When Ag2Sc6CO (space group Fm-3m) is calculated with DFT (r2SCAN), the volume-normalised absorption cross-section of a small spherical particle in water over 400–700 nm is 17 μm²/μm³ and the volume-normalised absorption cross-section of a small spherical particle in water over 700–1350 nm is 6.7 μm²/μm³.
When the potassium cerium actinium oxide K3CeAc3O8 (space group R-3m) is calculated with DFT (r2SCAN), the volume is 20.7 Å³ per atom.
We ran DFT (r2SCAN) on Sc2PTe (space group R3m) and found that its ρλ along the worst axis is 73.3 ×10⁻¹⁶ Ω m².
When the strontium aluminum oxide Sr3Al2O6 (space group I4/mmm) is calculated with DFT (r2SCAN), the B/G ratio is 1.76, the longitudinal sound velocity is 6.97 km/s, the transverse acoustic velocity is 3.96 km/s, the average acoustic velocity is 4.40 km/s, the θ_Debye is 559 K and the minimal lattice thermal conductivity (k_min) is 1.5 W m⁻¹ K⁻¹.
We ran r²SCAN+rVV10 on C12H11ClN2O (space group P21) and found that its elastic constant C11 is 17.3 GPa, its elastic constant C12 is 6.7 GPa, its elastic constant C13 is 14.7 GPa, its elastic constant C22 is 13.9 GPa, its elastic constant C23 is 7.3 GPa and its elastic constant C33 is 23.3 GPa.
When the radium manganese americium sulfide RaMnAm2S5 (space group I4/mcm) is calculated with DFT (r2SCAN), the Mn magnetic moment is 3.85 μ_B and the Am magnetic moment is 6.02 μ_B.
We ran r²SCAN+rVV10 shifted to the HSE06 gap on the cesium gadolinium thulium sulfide Cs2GdTmS4 (space group P-3m1) and found that its zero-frequency electronic refractive index is 2.19, its high-frequency dielectric constant ε∞ is 4.81, its real refractive index (589 nm) is 2.30, its long-wavelength birefringence is 0.053, its birefringence at 589 nm is 0.068 and its Abbe number is 15.
When the Ca-Zn compound Ca2Zn7 (space group R-3m) is calculated with DFT (r2SCAN), the DOS at EF is 0.31 per eV per atom.